## LiSr2ReO6 [No. 87]
HSE results
calculated least direct gap: 3.42 eV
calculated band gap with spin-orbit coupling: 3.38 eV
density: 6.32 g/cm³

## BaSrMgSi2O7 [No. 4]
r²SCAN results
net moment: 0.0 μB per atom

## ScAl3N4 [Amm2], Pd on Sc's site
r2SCAN, against HSE06's band edges results
defect's donor level, below the conduction-band bottom: 2.62 eV
defect's acceptor level, above the valence-band top: 2.61 eV
defect's deepest level, from the nearer band edge: 1.52 eV

## La8Sc7VO24 (1-10) [No. 2]
r²SCAN results
surface energy: 1.3 J/m²

## NaErGeO4 [Pnma]
HSE results
remark: 4f levels left out
calculated band gap: 5.5 eV

## Hf2Ni7 (20-1) [No. 12]
r²SCAN results
adsorption energy of H by r2SCAN: -1.03 eV
adsorption energy of S by r2SCAN: -3.40 eV
adsorption energy of H less that of S by r2SCAN: 2.37 eV

## MnRuAs4 [No. 10]
r²SCAN results
largest atomic moment: 3.01 μB
magnetisation: 0.00 T
size of the spin polarisation at Fermi level: 0.00 %
lead of parallel spins over the best other order: -58 meV per magnetic atom

## Fe3Co [No. 123]
r2SCAN+rVV10 results
net moment: 2.4 μB per atom
experimental value: Fe3Co (phase not stated): saturation moment per atom = 2.5 μB (approximate peak value of Fe-Co alloys near this composition)

## Rh4C [No. 166], NM calculation
r²SCAN results
volume: 12 Å³ per atom

## Nb2RhGa3 [No. 194]
r²SCAN results
net moment: 0.0 μB per atom

## In27SbP26 [No. 216]
HSE results
calculated band gap: 1.3 eV

## Pt13B2 [No. 2], boron self-interstitial
r²SCAN results
remark: with the framework broken
binding energy of one added B atom: 1.16 eV

## La2GeS [I41/amd]
r2SCAN+rVV10 results
energy of formation: -1.8 eV per atom

## SrNd2O4 [No. 62]
r²SCAN results
binding energy of a hydrogen-like donor: 37.7 meV
orbital radius of a hydrogen-like donor: 7.6 Å
static permittivity that screens a point charge: 24.9

## La2NiRh2 (131) [No. 64]
RPBE results
remark: on (131), next to La and Rh
barrier to splitting gaseous N2 in RPBE: 0.36 eV

## pyrite-type PtSb2 [Pa-3]
HSE results
calculated band gap: 0.1 eV
experimental value: band gap = 0.1 eV (indirect, approximate, optical absorption)